gas-phase ion-pair formation e⁻ + Mo(NtBu)2(NMe2)2 → Mo(NtBu)2(NMe2)⁻ + NMe2⁺ (rearranged) + e⁻ by ωB97M-V//ωB97X-D3(BJ) (remark: not checked against measurements; far from the other functionals) -> 0 K thermochemical threshold energy 7.62 eV
gas-phase dissociative electron attachment e⁻ + MnCp(CO)(N2) → MnCp(N2)⁻ (as loosely held pieces) + CO by ωB97M-V//ωB97X-D3(BJ) (remark: not checked against measurements; a ground state's spin is unsure) -> 0 K thermochemical threshold energy -0.04 eV
gas-phase ion-pair formation e⁻ + MnCp(CO)2(PH3) → MnCp(CO)(PH3)⁻ + CO⁺ + e⁻ by B2GP-PLYP-D3(BJ)//ωB97X-D3(BJ) (remark: not checked against measurements; the double hybrid and the other functionals disagree; spin-contaminated) -> 0 K thermochemical threshold energy 16.69 eV
gas-phase dissociative ionization e⁻ + SbCl2(OSiMe3) → SbCl(OSiMe3) + Cl⁺ + 2 e⁻ by ωB97M-V//ωB97X-D3(BJ) (remark: not checked against measurements) -> 0 K thermochemical threshold energy 16.51 eV
the gas-phase ion-pair formation e⁻ + GaCpCl2 → GaCpCl⁺ + Cl⁻ + e⁻ by CCSD(T)//ωB97X-D3(BJ) (remark: not checked against measurements) -> 0 K thermochemical threshold energy 7.11 eV
the gas-phase dissociative ionization e⁻ + Ru(NH2)(hfac)(CO)2 → Ru(NH2)(hfac)(CO) + CO⁺ + 2 e⁻, hfac: hexafluoroacetylacetonato by B2GP-PLYP-D3(BJ)//ωB97X-D3(BJ) (remark: not checked against measurements; a ground state's spin is unsure) -> 0 K thermochemical threshold energy 15.78 eV
the gas-phase dissociative ionization e⁻ + NbCl5(OMe2) → NbCl5 + Me2O⁺ + 2 e⁻ by ωB97M-V//ωB97X-D3(BJ) (remark: not checked against measurements) -> 0 K thermochemical threshold energy 10.53 eV
the gas-phase ion-pair formation e⁻ + CrCp(CO)2(NO) → CrCp(CO)2⁺ + NO⁻ + e⁻ by ωB97M-V//ωB97X-D3(BJ) (remark: not checked against measurements; far from the other functionals; the double hybrid and the other functionals disagree) -> 0 K thermochemical threshold energy 8.28 eV
gas-phase dissociative ionization e⁻ + Sn(hmds)(OH) → Sn(hmds)⁺ + OH + 2 e⁻, hmds: bis(trimethylsilyl)amido by r²SCAN-D4//ωB97X-D3(BJ) (remark: not checked against measurements) -> 0 K thermochemical threshold energy 9.68 eV
gas-phase dissociative ionization e⁻ + Ta(NEt)I3 → Ta(NEt)I2 + I⁺ + 2 e⁻ by CCSD(T)//ωB97X-D3(BJ) (remark: not checked against measurements; includes a large, rough spin-orbit shift) -> 0 K thermochemical threshold energy 13.68 eV
gas-phase ion-pair formation e⁻ + ScCp2H → ScCpH⁺ + Cp⁻ + e⁻ by r²SCAN-D4//ωB97X-D3(BJ) (remark: not checked against measurements) -> 0 K thermochemical threshold energy 8.46 eV
gas-phase dissociative ionization e⁻ + IrCp(vtms)(CO) → IrCp(CO)⁺ + SiMe3(vinyl) + 2 e⁻, vtms: vinyltrimethylsilane by r²SCAN-D4//ωB97X-D3(BJ) (remark: not checked against measurements) -> 0 K thermochemical threshold energy 9.77 eV
the gas-phase dissociative ionization e⁻ + SbH2(NEt2) → SbH(NEt2) + H⁺ + 2 e⁻ by r²SCAN-D4//ωB97X-D3(BJ) (remark: not checked against measurements) -> 0 K thermochemical threshold energy 16.12 eV
the gas-phase dissociative ionization e⁻ + AlMe2(iPr-amd) → AlMe2 + iPr-amd⁺ (rearranged) + 2 e⁻, iPr-amd: N,N'-diisopropylacetamidinato by r²SCAN-D4//ωB97X-D3(BJ) (remark: not checked against measurements) -> 0 K thermochemical threshold energy 10.68 eV
the gas-phase dissociative ionization e⁻ + ZrCl4(NCMe) → ZrCl4 + MeCN⁺ + 2 e⁻, NCMe: acetonitrile by CCSD(T)//ωB97X-D3(BJ) (remark: not checked against measurements) -> 0 K thermochemical threshold energy 12.87 eV
gas-phase ion-pair formation e⁻ + MoO(NMe2)2 → MoO(NMe2)⁻ + NMe2⁺ (rearranged) + e⁻ by ωB97M-V//ωB97X-D3(BJ) (remark: not checked against measurements) -> 0 K thermochemical threshold energy 8.19 eV
the gas-phase dissociative electron attachment e⁻ + ZrF4(NCMe) → ZrF3(NCMe)⁻ + F, NCMe: acetonitrile by r²SCAN-D4//ωB97X-D3(BJ) (remark: not checked against measurements) -> 0 K thermochemical threshold energy 4.18 eV
the gas-phase dissociative electron attachment e⁻ + PdMe2(PMe3) → PdMe(PMe3)⁻ + CH3 by PBE0-D3(BJ)//ωB97X-D3(BJ) (remark: not checked against measurements) -> 0 K thermochemical threshold energy 0.65 eV
gas-phase dissociative electron attachment e⁻ + Te(NHMe)(NEtMe) → Te(NEtMe) + NHMe⁻ by B2GP-PLYP-D3(BJ)//ωB97X-D3(BJ) (remark: not checked against measurements) -> 0 K thermochemical threshold energy 1.59 eV
gas-phase dissociative ionization e⁻ + Hf(NHtBu)(OMe)3 → Hf(NHtBu)(OMe)2⁺ (rearranged) + OCH3 + 2 e⁻ by ωB97M-V//ωB97X-D3(BJ) (remark: not checked against measurements) -> 0 K thermochemical threshold energy 10.63 eV
gas-phase dissociative electron attachment e⁻ + MnCp(CO)(N2) → Mn(CO)(N2) + Cp⁻ by B2GP-PLYP-D3(BJ)//ωB97X-D3(BJ) (remark: not checked against measurements; a ground state's spin is unsure; spin-contaminated) -> 0 K thermochemical threshold energy 1.57 eV
gas-phase dissociative electron attachment e⁻ + Hf(NHtBu)(OMe)3 → Hf(NHtBu)(OMe)2⁻ + OCH3 by ωB97M-V//ωB97X-D3(BJ) (remark: not checked against measurements) -> 0 K thermochemical threshold energy 4.86 eV
gas-phase dissociative ionization e⁻ + Te(OiPr)2 → Te(OiPr) + OiPr⁺ (rearranged) + 2 e⁻ by r²SCAN-D4//ωB97X-D3(BJ) (remark: not checked against measurements) -> 0 K thermochemical threshold energy 7.96 eV
the gas-phase dissociative ionization e⁻ + LaCl3(PMe3) → LaCl2(PMe3) + Cl⁺ + 2 e⁻ by r²SCAN-D4//ωB97X-D3(BJ) (remark: not checked against measurements) -> 0 K thermochemical threshold energy 18.56 eV